DFT results

Within hybrid DFT (HSE06), BaTaNiS<sub>3</sub> [P2<sub>1</sub>/m] is found to have a calculated smallest direct band-gap energy E<sub>g</sub>,dir of 0.73 eV, a calculated E<sub>g</sub> (with SOC) of 0.68 eV and a calculated direct gap E<sub>g</sub>,dir with spin-orbit coupling included of 0.71 eV.
Within DFT (r2SCAN), the 193Ir nuclear gamma resonance (NGR) spectrum of BaSr<sub>2</sub>LaIr [P4/mmm] is found to have a nuclear quadrupole splitting of Ir of 3.54 mm/s, a V<sub>zz</sub> at the Ir nucleus of 22.9 ×10²¹ V/m² and an asymmetry parameter η of the Ir EFG tensor of 0.00.